Computed values

## Heusler Ni2MnSb [Fm-3m], (110) surface plane, 6.3 Å film
r²SCAN results
density of states within about 0.2 eV of the Fermi energy: 0.687 states/eV per atom
spin polarization near the Fermi level: -19.21 %
maximum spin magnetic moment on a single atom: 4.073 μB

## TiMoN2 [P-3m1], (10-10) surface, 12.3 Å film
r2SCAN+SOC results
density of states within about 0.2 eV of the Fermi energy: 0.351 states/eV per atom

## CuAl2-type NiTa2, (101) surface plane, 5.7 Å film
PBE results
density of states within about 0.2 eV of the Fermi energy: 1.183 states/eV per atom

## Cd3Sc [P63/mmc], (0001) surface plane, 7.4 Å film
optB88-vdW results
remark: doubtful
density of states within about 0.2 eV of the Fermi energy: 0.630 states/eV per atom

## Cu2La [P6/mmm]
PBEsol results
density of states within about 0.2 eV of the Fermi energy: 0.606 states/eV per atom
mean carrier speed at the Fermi energy: 5.442 10⁵ m/s

## CrPtTe2 [P-3m1], (11-20) surface, 4.2 Å film
WC results
density of states within about 0.2 eV of the Fermi energy: 0.494 states/eV per atom
maximum spin magnetic moment on a single atom: 3.227 μB

## MnP-type palladium monosilicide, (010) surface plane, 6.9 Å film
r²SCAN results
density of states within about 0.2 eV of the Fermi energy: 0.353 states/eV per atom

## CsCl-type MgRh [Pm-3m], (110) surface, 13.1 Å film
revPBE results
density of states within about 0.2 eV of the Fermi energy: 0.746 states/eV per atom

## orthorhombic dinickel germanide, (001) surface plane, 14.6 Å film
PBE results
density of states within about 0.2 eV of the Fermi energy: 0.540 states/eV per atom

## Co2ScSi2 [I4/mmm], (100) surface plane, 5.6 Å film
PBE results
density of states within about 0.2 eV of the Fermi energy: 0.755 states/eV per atom

## metallic silver [C2/m], (100) surface plane, 7.3 Å film
PBE results
density of states within about 0.2 eV of the Fermi energy: 0.321 states/eV per atom

## Ti2Ag [I4/mmm], (001) surface, 18.1 Å film
PBE results
density of states within about 0.2 eV of the Fermi energy: 1.333 states/eV per atom

## ordered W0.5Mo0.5Si2 [Cmmm], (100) surface plane, 6.8 Å film
PBE results
density of states within about 0.2 eV of the Fermi energy: 0.659 states/eV per atom

## TiTa2C3 [Immm], (001) surface plane, 4.7 Å film
LDA results
density of states within about 0.2 eV of the Fermi energy: 0.709 states/eV per atom

## SnAg3, slab model of the (100) surface, about 7 Å thick, with Au for the outermost Ag
PBEsol results
remark: doubtful
density of states within about 0.2 eV of the Fermi energy: 0.373 states/eV per atom

## WMoTe4 [Pmn21], sheet, 3 layers
optB86b-vdW results
density of states within about 0.2 eV of the Fermi energy: 0.259 states/eV per atom

## rock-salt HfN [Fm-3m], (001) surface, 18.0 Å film
r²SCAN results
density of states within about 0.2 eV of the Fermi energy: 0.284 states/eV per atom

## NbScSe2Te2 [Pmn21], freestanding sheet, 2 layers
PBE+D3(BJ) results
remark: doubtful
density of states within about 0.2 eV of the Fermi energy: 0.352 states/eV per atom

## rock-salt aluminium arsenide
r2SCAN+D4 results
density of states within about 0.2 eV of the Fermi energy: 0.342 states/eV per atom
mean carrier speed at the Fermi energy: 7.491 10⁵ m/s

## 3R-TaS2 [R3m]
LDA results
density of states within about 0.2 eV of the Fermi energy: 0.760 states/eV per atom
mean carrier speed at the Fermi energy: 2.799 10⁵ m/s

## CoFe3B2 [Fmm2], (110) surface plane, 8.8 Å film
LDA results
remark: doubtful
density of states within about 0.2 eV of the Fermi energy: 0.811 states/eV per atom

## SnHfSe4 [P2/m]
r²SCAN results
density of states within about 0.2 eV of the Fermi energy: 0.158 states/eV per atom

## ordered NiGe0.5Si0.5 [Pmn21], (010) surface plane, 5.2 Å film
LDA results
density of states within about 0.2 eV of the Fermi energy: 0.627 states/eV per atom

## NaCl-type lanthanum monoarsenide, (110) surface plane, 10.9 Å film
PW91+SOC results
density of states within about 0.2 eV of the Fermi energy: 0.357 states/eV per atom